Simulation summary

formula	space group	functional	bulk modulus B0 [GPa]
InSn2Br5	I4/mcm	r2SCAN+rVV10	18